Calculated properties

Calculations on one He atom on free-standing monolayer 1H-MoSe2 with one Se vacancy in the upper face (at the transition state for passing through) with r2SCAN+rVV10 yield a ΔE_def of the membrane of 1.03 eV, a total magnetic moment μ_tot (spin contribution) of 0.00 Bohr magnetons, a largest opposing on-site moment, absolute value inside the PAW augmentation sphere of 0.45 Bohr magnetons and a max. local moment magnitude (PAW sphere) of 0.66 Bohr magnetons.

Calculations on the reaction O(surface) + 2 HBr(g) → 2 Br(surface) + H2O(g) on initially unmodified, bare monoclinic HfO2(-111) in which 6.9 O per square nanometre have each given way to 2 Br (surface unit cell of 1.31 nm²) with r2SCAN+rVV10 (remark: not checked against measurements; a rebuilt layer, which a real surface needn't reach) yield a mean energy change of the reaction on going from zero to this coverage of -0.70 eV and a coverage-averaged reaction energy, 5.3 nm⁻² → this coverage of 0.22 eV.

With harmonic transition-state theory on optB88-vdW//rev-vdW-DF2, we obtain for the reaction Hf(NH3)Br3* → HfBr3* + NH3* on Hf/N-terminated HfN(100) (remark: the same calculation in rev-vdW-DF2 missed its lab check on barriers) a log10 of the forward rate constant in s⁻¹ at 200 °C of 5.3, a log10 of the forward rate constant in s⁻¹ at 300 °C of 6.7 and a log10 of the forward rate constant in s⁻¹ at 400 °C of 7.6.

Calculations on Y on In's site in bixbyite In2O3 (Ia-3) (C2-symmetric In site, charge +2, no free-carrier scattering, 1e20 defects/cm³) with PBEsol (partly with r2SCAN force constants) + T-matrix and Boltzmann transport (remark: the same calculation in r2SCAN missed its lab check on dopants that give free carriers) yield a LTC at 300 K with the defect modelled solely by its mass difference ΔM of 12.7 W m⁻¹ K⁻¹.

Calculations on t-phase Hf0.5Zr0.5O2 (space group P42/nmc) with 6.25 cation% Sc and 6.25 cation% P (fully relaxed Hf14Zr14Sc2P2O64 supercell, one special quasi-random structure) with DFT (PBEsol) (remark: not checked against measurements; the tetragonal cell is distorted, and is tetragonal only on average) yield a theoretical E_g (counting any defect levels) of 4.1 eV.

Calculations on an O atom (bonded to 1 In, 1 Ga and 1 Zn; 1.52 Å from the defect) at interstitial H (charge -1; as a hydroxyl; nearest metals Ga at 2.3 Å, Zn at 2.6 Å, Ga at 2.6 Å, In at 2.8 Å and In at 2.8 Å) in amorphous In-Ga-Zn oxide (In:Ga:Zn = 2:1:3) with HSE06 on r2SCAN geometries (remark: such values missed their lab check; a learned potential made the glass; metals trap two of the electrons, and in HSE06 such forms are almost never as stable as charge +1; includes a lasting rearrangement of the glass) yield a ¹⁷O C_Q of 2.84 MHz.

With binary-encounter-Bethe (BEB) theory on G0W0 levels//ωB97X-D3(BJ), we obtain for gaseous Os(OH)4 (name: tetrahydroxoosmium) (remark: not checked against measurements; a ground state's spin is unsure) a σ_max (total electron-impact ionization) of 14.2 Å² and an electron energy at the ionization cross section maximum of 86 eV.

Calculations on the surface reaction MoOF4_ads → MoF4_ads + O_ads on Mo(110) with 10.7 × 10¹⁴ cm⁻² of preadsorbed NH (1.12 nm² surface supercell) with harmonic transition-state theory on optB88-vdW//rev-vdW-DF2 (remark: the same calculation in rev-vdW-DF2 missed its lab check on clean surfaces' barriers; the barrier may be too high, as the path starts above the reactants' lowest state; the layer rearranges into a higher form than its reference, and a lower one may exist; no saddle, and the path may rise further; may be too fast, as any rise to the separated fragments isn't counted) yield a log10 of the forward rate constant in s⁻¹ at 200 °C of 2.6, a log10 of the forward rate constant in s⁻¹ at 300 °C of 4.4, a log10 of the forward rate constant in s⁻¹ at 400 °C of 5.7 and a log10 of the probability of reaction per impinging gas molecule at 300 °C, provided the layer does not block it of 0.0.

With r2SCAN meta-GGA, we obtain for a free-standing 0.76 nm thick (10-10) film of Ni2Al3 (P-3m1) (7 atomic layers, both faces Al-terminated) (remark: this method missed its lab check on elements' work functions) a work function Φ of 4.05 eV.

With DD-PBE0 on HSE06 geometries, we obtain for Os on Ti's site in tetragonal SrTiO3 (I4/mcm) (charge 0, spin 1, about C1 symmetry) (remark: some of the distortion may be the host's own) an integrated spin density summed over all O sites of 0.61 electrons, an integrated spin density summed over all Os sites of 1.33 electrons, an integrated spin density summed over all Sr sites of 0.01 electrons and an integrated spin density summed over all Ti sites of 0.05 electrons.

Calculations on an In atom (bonded to 5 O; to 6 O without the defect; 2.81 Å from the defect) at an O vacancy (charge +2; the missing O was bonded to 2 In and 2 Zn; nearest metals Zn at 2.1 Å, Zn at 2.2 Å, In at 2.3 Å, In at 2.8 Å and In at 3.3 Å) in amorphous In-Zn oxide (In:Zn = 1:1) with LAK on r2SCAN geometries (remark: such values missed their lab check, which had only other elements; a learned potential made the glass) yield a ¹¹⁵In C_Q of 187 MHz.

Calculations on Ga on Si's site next to P on Si's site in α-quartz SiO2 (P3221) (charge +1, spin 1/2, about C1 symmetry, nucleus: Si with 4 O at 1.59 to 1.69 Å, 1.69 Å from the atom with the most spin) with DD-PBE0 on HSE06 geometries (remark: HSE06, which gave the structure, may spread the hole too far; the isotropic part lacks core polarization) yield an A_iso(²⁹Si) of 30.2 MHz and a ²⁹Si anisotropic hyperfine parameter b (with A∥ = a + 2b) of -0.68 MHz.

With PBEsol on r2SCAN geometries, we obtain for a single Au atom inserted into an amorphous SiN:H network with 20 at.% H (in the 0 charge state, mean over the most stable site of each cell) (remark: not checked against measurements; the glass is a bond-switching model; the guest binds to a flaw of the glass in some cells) a formation energy in the Au-rich limit (bulk Au reference) of 2.03 eV and a solution energy relative to a free Au atom of -1.70 eV.

With HSE06 on r2SCAN geometries, we obtain for an O atom (bonded to 3 In and 1 Zn; 3.85 Å from the defect) at interstitial H (charge +1; as a hydroxyl; nearest metals Zn at 2.4 Å, Zn at 2.5 Å, Zn at 2.5 Å, In at 2.6 Å and In at 2.7 Å) in amorphous In-Ga-Zn-O (In:Ga:Zn = 5:1:3) (remark: such values missed their lab check; a learned potential made the glass; the structure isn't a minimum in HSE06; includes a lasting rearrangement of the glass) a ¹⁷O C_Q of -2.94 MHz.

Calculations on the gas-phase dissociative ionization e⁻ + ZrCl2(NMe2) → ZrCl2 + NMe2⁺ (rearranged) + 2 e⁻ with PBE0-D3(BJ)//ωB97X-D3(BJ) (remark: not checked against measurements) yield a minimum energy thermochemically required for the reaction at 0 K of 9.91 eV.

Calculations on substitutional In on the Si site at the C core of the basal 90° Shockley partial dislocation in silicon carbide (P63mc) (4H polytype, Burgers vector 1/3⟨1-100⟩, line along ⟨11-20⟩, glide plane (0001), core structure: glide set, with the single-period reconstruction, one defect per 12.3 Å of line) with r2SCAN meta-GGA (remark: this method missed its lab check in Si) yield a segregation energy to the dislocation with E_F at VBM + 0.51 eV, sign chosen so that positive means attraction of 1.12 eV and a segregation energy to the dislocation with E_F at VBM + 2.07 eV, sign chosen so that positive means attraction of 1.12 eV.